Calculated properties

[r²SCAN+rVV10] Ag2Br13 [P-1, No. 2]: Ag 4d projected DOS at the Fermi level (states/eV per Ag atom) = 0.25, Br 4p projected DOS at the Fermi level (states/eV per Br atom) = 0.33
[r²SCAN] Ag6AuGa [P4/mmm]: Ag 4d projected DOS at the Fermi level (states/eV per Ag atom) = 0.046, Au 5d projected DOS at the Fermi level (states/eV per Au atom) = 0.062, Ga 4s projected DOS at the Fermi level (states/eV per Ga atom) = 0.11, Ga 4p projected DOS at the Fermi level (states/eV per Ga atom) = 0.53